DFT results

| Compound | Space group | Functional | Remark | Result |
|---|---|---|---|---|
| Co3PbSn5 | C2/m | r2SCAN meta-GGA | with spin-orbit coupling | formation energy with respect to competing phases 123 meV atom⁻¹ |
| HfTeSe | P3m1 | r²SCAN+rVV10 | - | modulus of rigidity 22 GPa; Young's modulus 53 GPa |